Computed values

Q: What does HSE06 give for silver gallium telluride (AgGaTe<sub>2</sub>) (space group I-42d, no. 122)?
A: The theoretical smallest direct band-gap energy E<sub>g</sub>,dir is 1.18 eV.
As measured, it has a band gap of 1.32 eV (chalcopyrite, direct).

Task: estimate the HSE06 result for Cu3TeS3Br (space group R3m).
Answer: theoretical smallest direct band-gap energy E<sub>g</sub>,dir 2.09 eV, density ρ 4.86 g cm⁻³ and signed distance to the hull of all other phases (positive above) 6 meV/atom

Q: What does r2SCAN give for Ba<sub>2</sub>SrBr<sub>4</sub>Cl<sub>2</sub> (space group Pm, no. 6)?
A: The theoretical smallest direct band-gap energy E<sub>g</sub>,dir is 4.79 eV.

Task: estimate the HSE06 result for Sb<sub>4</sub>O<sub>5</sub> (space group P3m1, no. 156).
Answer: theoretical smallest direct band-gap energy E<sub>g</sub>,dir 3.11 eV

Q: What does HSE06 give for magnesium selenate (MgSeO<sub>4</sub>) (space group Cmcm, no. 63)?
A: The theoretical smallest direct band-gap energy E<sub>g</sub>,dir is 5.48 eV.

Task: estimate the HSE06 result for Sr<sub>3</sub>Ta<sub>2</sub>O<sub>8</sub> (strontium tantalum oxide) (space group Pm, no. 6).
Answer: theoretical smallest direct band-gap energy E<sub>g</sub>,dir 4.97 eV

Task: estimate the r2SCAN result for In(SH)S (space group Pmn21).
Answer: theoretical smallest direct band-gap energy E<sub>g</sub>,dir 1.54 eV

Task: estimate the HSE06 result for NdTiNbO<sub>6</sub> (neodymium titanium niobium oxide) (space group P2<sub>1</sub>/c, no. 14) (remark: 4f levels left out).
Answer: theoretical smallest direct band-gap energy E<sub>g</sub>,dir 4.56 eV

Q: What does r2SCAN give for RbSb(CO<sub>3</sub>)F<sub>2</sub> (space group P1, no. 1)?
A: The theoretical smallest direct band-gap energy E<sub>g</sub>,dir is 4.72 eV.

Task: estimate the HSE06 result for SnB<sub>2</sub>O<sub>3</sub>F<sub>2</sub> (space group P31m, no. 157).
Answer: theoretical smallest direct band-gap energy E<sub>g</sub>,dir 6.01 eV

Q: What does HSE06 give for RhVO4 (space group I41md)?
A: The theoretical smallest direct band-gap energy E<sub>g</sub>,dir is 1.37 eV.

Q: What does r2SCAN give for Li<sub>6</sub>PCl<sub>3</sub> (space group P-6m2, no. 187)?
A: The theoretical smallest direct band-gap energy E<sub>g</sub>,dir is 2.51 eV.